DFT results

We ran r2SCAN+U on Li2Mn3GeO6 (space group P31m, trigonal) and found that its shear modulus is 29 GPa and its Young's modulus is 79 GPa.
We ran r²SCAN on Cu2SiSeS2 (space group Imm2) and found that its shear modulus is 36 GPa and its Young's modulus is 94 GPa.